Calculated properties

B2 H1 Te1 Ti4 W1(001) slab [I4/mcm], alternate slab termination by r²SCAN => surface energy 1.31 J/m2
Ag2 Be1 Pb1 S4(100) slab [I$\bar{4}$] by r²SCAN+rVV10 => surface energy 0.62 J/m2
In3 Se4 Tl1(110) slab [I422] by r²SCAN+rVV10 => surface energy 0.29 J/m2
Be2 Ni6 Zr3(211) slab [Im$\bar{3}$m], without spin polarization by r²SCAN => surface energy 2.38 J/m2
Ge3 Si1 Ti2(130) slab [C2] by r²SCAN => surface energy 1.42 J/m2
La2Au [Pnma], (010) surface by GGA-PBEsol => surface energy 0.91 J/m2
Ag2 Sc3 Zn2(114) slab [Immm] by r²SCAN => surface energy 1.31 J/m2
CsPaP2 [R-3m], (10-14) surface by r²SCAN+rVV10 => surface energy 0.63 J/m2
Br36 Hf1 Mg6 Pd5(01$\bar{1}$2) slab [P321] by r²SCAN (remark: perhaps lowered by a distortion) => surface energy 0.16 J/m2
half-Heusler HfCoSb [F-43m], (111) surface, no spin by r²SCAN+rVV10 (remark: may be polar) => surface energy 2.22 J/m2
Ti2BN [P63/mmc], (0001) surface by r²SCAN => surface energy 2.57 J/m2
Mn1 N2 Ti1(100) slab [Pna2$_1$] by r²SCAN => surface energy 1.73 J/m2
In5 La5 O24 Sr4 Ta2(011) slab [P$\bar{1}$] by r²SCAN => surface energy 1.10 J/m2
Cu1 Na2 Sb1 Se4(101) slab [I$\bar{4}$] by r²SCAN => surface energy 0.21 J/m2
Au3 Cu6 Pt3 Y1(110) slab [Imm2] by r²SCAN => surface energy 1.35 J/m2
yttrium iridate(111) slab [Fd$\bar{3}$m] by r²SCAN => surface energy 1.45 J/m2
O13 P2 Si4(010) slab [P1] by r²SCAN => surface energy 0.43 J/m2
Na2 O4 Sn1 Zn1(110) slab [Pc] by r²SCAN (remark: may be polar) => surface energy 0.74 J/m2
Cs1 Ga2 In2 Pt3(001) slab [P4mm] by r²SCAN+rVV10 => surface energy 0.45 J/m2
BiCuCl4 [P4122], (100) surface by r²SCAN => surface energy 0.17 J/m2
Sr4PtBO3N [P4/nmm], (001) surface by r²SCAN+rVV10 => surface energy 0.79 J/m2
Ga2 Ni1(112) slab [Immm], without spin polarization by r²SCAN => surface energy 1.17 J/m2
Co1 Ni1 Si2(100) slab [P2$_1$], without spin polarization by GGA-PBEsol => surface energy 1.52 J/m2
Al1 As2 Cs2 Li1(101) slab [Pmmn] by r²SCAN+rVV10 => surface energy 0.29 J/m2
O10 Rb1 V4(001) slab [P$\bar{1}$] by r²SCAN => surface energy 0.22 J/m2
Au2 Ga1 Mg1(20$\bar{2}$3) slab [P6$_3$/mmc] by r²SCAN => surface energy 0.98 J/m2
RbGeCl3 [Pna21], (100) surface by r²SCAN+rVV10 => surface energy 0.21 J/m2
LaMn3Ti4O12 [Im-3], (100) surface by r²SCAN (remark: perhaps lowered by a distortion) => surface energy 1.41 J/m2
Cu1 Si3 Sr3 Zn2(011) slab [Cmcm] by r²SCAN => surface energy 0.90 J/m2
Mo2GeC [P63/mmc], (10-12) surface by r²SCAN => surface energy 1.66 J/m2
Ni3Sn-type lanthanum trialuminide(10$\bar{1}$1) slab by r²SCAN => surface energy 1.23 J/m2
Sr1 Zn12(101) slab [I4/mmm] by r²SCAN => surface energy 0.86 J/m2